{"formula": "the reaction HCOOH* → CHOH* + O* on Rh(111) precovered with 1.9 (MeCp) per nm²", "case": "1.57 nm² cell", "xc": "rev-vdW-DF2", "length of the breaking O-C bond in the transition state [Å]": 2.04, "imaginary frequency of the transition state (magnitude, rigid slab) [cm^-1]": 380, "net Bader charge on the adsorbate in the activated complex [e]": -0.65, "ΔZPE‡ (forward) [eV]": -0.03}
{"formula": "the reaction CO2* → CO* + O* on Ni/Si-terminated NiSi(111) precovered with 8.6 CO per nm²", "case": "1.16 nm² cell", "xc": "rev-vdW-DF2", "length of the breaking O-C bond in the transition state [Å]": 1.61, "imaginary frequency of the transition state (magnitude, rigid slab) [cm^-1]": 183, "net Bader charge on the adsorbate in the activated complex [e]": -1.68, "ΔZPE‡ (forward) [eV]": -0.04}